* Ni4BeSi (No. 12): DFT (r2SCAN) energy of formation -0.38 eV/atom
* Ca8GeSb (No. 99): vdW-DF-cx energy of formation -0.41 eV/atom